First-principles data

MgV$_{3}$O$_{9}$ in C2/c by r²SCAN shifted to the HSE06 gap -> direct absorption at 589 nm 13 per μm
TlMnBr$_{6}$ in C2/m by r²SCAN+U+rVV10 shifted to the HSE06 gap -> direct absorption at 589 nm 7.2 per μm
AgSeO3 in P-1 by r²SCAN+rVV10 shifted to the HSE06 gap -> direct absorption at 589 nm 58 per μm
Sr$_{3}$Fe$_{2}$O$_{8}$ in R$\bar{3}$m by r²SCAN+U shifted to the HSE06 gap -> direct absorption at 589 nm 13 per μm